Computed values

Q: What does TASK give for wurtzite zinc telluride?
A: The calculated Eg,dir^TASK − Eg,fund^TASK is 0.00 eV.

Task: estimate the TASK result for BPSi2 (space group I-42d).
Answer: calculated Eg,dir^TASK − Eg,fund^TASK 0.00 eV

Task: estimate the TASK result for Ga4SSe3 (space group P63mc).
Answer: calculated Eg,dir^TASK − Eg,fund^TASK 0.11 eV

Q: What does TASK give for Cu2Nb4O11 (space group Cc)?
A: The calculated Eg,dir^TASK − Eg,fund^TASK is 0.28 eV.

Task: estimate the TASK result for Ge2H4Mg3O9 (space group P31m).
Answer: calculated Eg,dir^TASK − Eg,fund^TASK 0.00 eV

Q: What does TASK give for CuHgIS (space group Pna21)?
A: The calculated Eg,dir^TASK − Eg,fund^TASK is 0.00 eV.

Q: What does TASK give for AuSe2 (space group P21/m)?
A: The calculated Eg,dir^TASK − Eg,fund^TASK is 0.63 eV.

Q: What does TASK give for gallium(II) telluride (space group R3m)?
A: The calculated Eg,dir^TASK − Eg,fund^TASK is 0.52 eV.